## clean Co(0001), surface Co atom (bonded to 9 Co, and to C of the adsorbate; 0.2 Å above the adsorbate-free surface's top heavy atom; one of 3 alike) beside intact adsorbed tricarbonyl(1,3-cyclohexadiene)ruthenium, adsorption density 1.19 nm⁻²
r²SCAN+rVV10 results
smallest bonded Co–Co distance: 2.38 Å
longest Co–Co bond: 2.55 Å
distance from surface Co to the bonded C atom of the adsorbate: 1.93 Å